Simulation summary

* MnCoSb3 [Cmmm], on the lattice of MnCoBi3: rev-vdW-DF2 calculated band gap 0.0 eV
* HgPbCs₂Cl₆ [P4/mmm], P4/mmm site ordering, fraction of unlike pairs = 33%: DFT-r2SCAN volume 33 Å³ per atom